DFT results

Within HSE06+SOC, an AlₓGa₁₋ₓAs (x = 0.75)/GaAs₁₋ₓPₓ (x = 0.25) heterostructure (substrate: GaAs(001)) is found to have a conduction band step from the first layer to the second layer of -0.090 eV, a valence band step from the second layer to the first layer of -0.365 eV, a calculated band gap E_g of the first layer of 1.961 eV and a calculated band gap E_g of the second layer of 1.506 eV.
Within HSE06+SOC, Hg0.6875Cd0.3125S/CdS on Hg0.6875Mg0.3125S(001) is found to have a conduction band step from the first layer to the second layer of 0.815 eV, a valence band step from the second layer to the first layer of 0.490 eV, a calculated band gap E_g of the first layer of 0.799 eV and a calculated band gap E_g of the second layer of 2.103 eV.
InP/In0.8125Al0.1875As0.6875P0.3125 on InP(001) was studied in HSE06+SOC, where its conduction band step from the first layer to the second layer equals -0.068 eV, its valence band step from the second layer to the first layer equals -0.275 eV, its calculated band gap E_g of the first layer equals 1.384 eV and its calculated band gap E_g of the second layer equals 1.041 eV.
AlAs0.4375P0.5625/Al0.5Ga0.5As on GaAs(001) was studied in HSE06+SOC, where its conduction band step from the first layer to the second layer equals 0.532 eV, its valence band step from the second layer to the first layer equals -0.478 eV, its calculated band gap E_g of the first layer equals 1.902 eV and its calculated band gap E_g of the second layer equals 1.956 eV.
a NaTaO₃/SrSnO₃ heterostructure (substrate: GdScO₃(001)) was studied in a dielectric-dependent hybrid+SOC (remark: this method failed a lab check: barrier for electrons), where its conduction band step from the first layer to the second layer equals -0.139 eV.
Within HSE06+SOC, an In₀.₅Al₀.₁₈₇₅Ga₀.₃₁₂₅Sb/InSb heterostructure (substrate: In₀.₈₇₅Al₀.₁₂₅Sb(001)) is found to have a conduction band step from the first layer to the second layer of -0.103 eV, a valence band step from the second layer to the first layer of -0.012 eV, a calculated band gap E_g of the first layer of 0.215 eV and a calculated band gap E_g of the second layer of 0.099 eV.
Within a dielectric-dependent hybrid+SOC, a BaHfₓGe₁₋ₓO₃ (x = 0.75)/PbHfO₃ heterostructure (substrate: PbHfO₃(001)) (remark: this method failed a lab check: barrier for electrons) is found to have a conduction band step from the first layer to the second layer of -1.281 eV.
PbHfO3/Sr0.5Pb0.5Hf0.5Sn0.5O3 on PbHfO3(001) was studied in a dielectric-dependent hybrid+SOC (remark: this method failed a lab check: barrier for electrons), where its conduction band step from the first layer to the second layer equals 0.930 eV.